{"formula": "CaCuSiO4·H2O", "sg": "P21/c", "xc": "r2SCAN", "electron band mass [m_e]": 20.00}
{"formula": "C10H8O5", "sg": "P-1", "xc": "r2SCAN+rVV10", "electron band mass [m_e]": 7.20}
{"formula": "BaGeO2(OH)2", "sg": "Cc", "xc": "r2SCAN", "electron band mass [m_e]": 0.45}
{"formula": "monoclinic AgPd₃Cl₈", "sg": "C2/m", "xc": "r2SCAN+rVV10", "electron band mass [m_e]": 2.60}
{"formula": "orthorhombic Mg₂GaCrN₄", "sg": "Pmn2₁", "xc": "r2SCAN", "electron band mass [m_e]": 3.00}
{"formula": "orthorhombic Rb₂Ag₂HfTe₄", "sg": "C222", "xc": "r2SCAN+rVV10", "electron band mass [m_e]": 0.57}
{"formula": "monoclinic Pb₂CdO₂F₂", "sg": "C2/m", "xc": "r2SCAN+rVV10", "electron band mass [m_e]": 0.50}
{"formula": "NH6PO4", "sg": "I-42d", "xc": "r2SCAN", "electron band mass [m_e]": 0.52}
{"formula": "triclinic CH₅N₅O₆PbS", "sg": "P-1", "xc": "r2SCAN+rVV10", "electron band mass [m_e]": 8.40}
{"formula": "Pd2P2O7", "sg": "C2/m", "xc": "r2SCAN", "electron band mass [m_e]": 1.10}
{"formula": "BaCa2PbCl8", "sg": "P2/m", "xc": "r2SCAN+rVV10", "electron band mass [m_e]": 1.40}
{"formula": "C10H4ClNO2S2", "sg": "Pnma", "xc": "r2SCAN+rVV10", "electron band mass [m_e]": 2.10}
{"formula": "Cs2MnGeCl6", "sg": "Fm-3m", "xc": "r2SCAN+U+rVV10", "electron band mass [m_e]": 0.50}
{"formula": "CsHgNiCl6", "sg": "C2", "xc": "r2SCAN+U+rVV10", "electron band mass [m_e]": 18.00}
{"formula": "rhombohedral CsLiHg₂Cl₆", "sg": "R-3", "xc": "r2SCAN+rVV10", "electron band mass [m_e]": 0.68}
{"formula": "tetragonal MnIn₂F₄", "sg": "I4/mmm", "xc": "r2SCAN+U", "electron band mass [m_e]": 0.54}
{"formula": "cubic Be₃Mn₄Si₃O₁₂Se", "sg": "P-43n", "xc": "r2SCAN+U", "electron band mass [m_e]": 0.45}
{"formula": "monoclinic C₆H₁₇BClN", "sg": "P2₁", "xc": "r2SCAN+rVV10", "electron band mass [m_e]": 1.10}
{"formula": "triclinic Tl₂USb₂S₆", "sg": "P-1", "xc": "r2SCAN+rVV10", "electron band mass [m_e]": 16.00}
{"formula": "monoclinic Li₃Y(BO₃)₂", "sg": "P2₁/c", "xc": "r2SCAN", "electron band mass [m_e]": 0.67}
{"formula": "As2O3", "sg": "P21", "xc": "r2SCAN+rVV10", "electron band mass [m_e]": 1.50}
{"formula": "rhombohedral Mg₂CoCr₃S₈", "sg": "R-3m", "xc": "r2SCAN", "electron band mass [m_e]": 0.72}
{"formula": "Na3ThTi2Te6", "sg": "C2/m", "xc": "r2SCAN+rVV10", "electron band mass [m_e]": 4.40}
{"formula": "monoclinic Rb₂NbCl₄F₂", "sg": "C2/m", "xc": "r2SCAN+rVV10", "electron band mass [m_e]": 15.00}